Crystal; Symmetry; System; Method; Remark; Result
monoclinic ordered MgTe0.5Se0.5; Cm, monoclinic; Li_Mg, Wyckoff position 2a (0.75, 0, 0.21); r²SCAN+rVV10 with HSE06 band edges; further charges may be stable; photoluminescence linewidth at 300 K for recombination of a conduction-band electron with the defect in charge state 0 0.46 eV
rock-salt MnTe; Fm-3m; (111) surface, ending in half a plane of Mn over Te, from the bulk band edges; r²SCAN+rVV10; -; EA 4.66 eV
tetragonal In2S3; -; Fe_In, 16h site at (0, 0.02, 0.67), under the most favorable growth conditions for the defect; r²SCAN with HSE06 band edges; -; formation energy with the Fermi level at midgap 0.67 eV
Cu2HgIn2S5; Cm; In vacancy, site 2a at 0.79 0 0.81, in the growth that favours it most; r²SCAN with HSE06 band edges; further charges may be stable; formation energy with the Fermi level at midgap 1.83 eV
(1 0 0) orthorhombic La2Ti2O7 surface; Cmc21, orthorhombic; outermost layer La2Ti2O7, subsurface La2Ti2O7, from the bulk band edges; r2SCAN; -; EA 2.21 eV
(1 1 2) monoclinic LaCuTeSe surface; P21/c, monoclinic; outermost layer Te (out of La2CuTeSe), subsurface La2CuSe (out of La2CuTeSe) and Se; r²SCAN+rVV10; -; out-of-plane displacement of outer tellurium atoms (positive away from the slab centre) -0.08 angstrom
chalcopyrite MgSiAs2; I-42d, tetragonal; P_Si; r²SCAN with HSE06 band edges; further charges may be stable; "(1+/1-) charge transition level above the VBM 1.44 eV; (1+/1-) charge transition level below the CBM 0.37 eV"
zircon-type HfSiO4; -; Vac_O–Vac_Si center; HSE06; "v_O–v_Si(+2) can rearrange into a lower defect; the host may rearrange around v_O–v_Si(+2); v_O–v_Si can rearrange into a lower defect; v_Si(+2) can rearrange into a lower defect; the host may rearrange around v_Si(+2); v_Si can rearrange into a lower defect"; binding energy E_b for Fermi energy at the valence band edge (positive if bound) 2.91 eV
(0 1 1) orthorhombic ScMnFe surface; Imma, orthorhombic; outermost layer a half-occupied layer of Fe, subsurface Sc; r2SCAN; -; out-of-plane displacement of outer iron atoms (positive away from the slab centre) -0.17 angstrom
triclinic Y2MoO3(SeO3)3; P-1, triclinic; C_O, Wyckoff position 2i (0.08, 0.6, 0.38); r²SCAN with HSE06 band edges; further charges may be stable; "zero-phonon transition energy for electron capture by the q = +4 defect 2.31 eV; relaxation energy for electron capture in charge state +4 0.53 eV; avg. phonon energy (e⁻ capture at q = +4) 63 meV; classical CC-diagram barrier to nonradiative electron trapping by a defect of charge +4 1.49 eV; PL peak position for radiative electron capture by the +4 charge state 1.78 eV; photoluminescence linewidth at 300 K for recombination of a conduction-band electron with the defect in charge state +4 0.47 eV"
monoclinic Ca7NbSi4O17F; Pc, monoclinic; Al_Si, Wyckoff position 2a (0.03, 0.43, 0.45); HSE06; -; "acceptor ionization energy (0/1-) 1.01 eV; (0/1-) charge transition level below the CBM 4.58 eV"
Bi2MnTe4; R-3m; neutral Mn vacancy, Mn-rich; r²SCAN+rVV10; -; defect formation energy without geometry optimisation 1.81 eV
cubic double perovskite Ba2ScTaO6; -; Vac_Sc, defect formation energy minimized over growth conditions; r²SCAN with HSE06 band edges; -; formation energy with the Fermi level at midgap 0.67 eV
(1 0 0) monoclinic GeAsTe3 surface; P21/m, monoclinic; outermost layer a half-occupied layer of Ge, subsurface Te; r²SCAN+rVV10; -; electron work function 4.67 eV
cubic Cs2GeCl6; Fm-3m, cubic; Vac_Cs; HSE06; -; "(1+/1-) charge transition level above the VBM 1.22 eV; (1+/1-) charge transition level below the CBM 2.25 eV"
Mn3Fe8Si5; Pm-3m; neutral Fe vacancy, Fe-rich; r2SCAN; -; "defect formation energy without geometry optimisation 1.24 eV; total magnetic moment change ΔM 0.0 μ_B"